First-principles data

[PBE+D3(BJ)] InGa3Se2S2 in P3m1, neutral Se vacancy (site 2 of 2), 32-atom cell, from the pure elements: E_form = 2.88 eV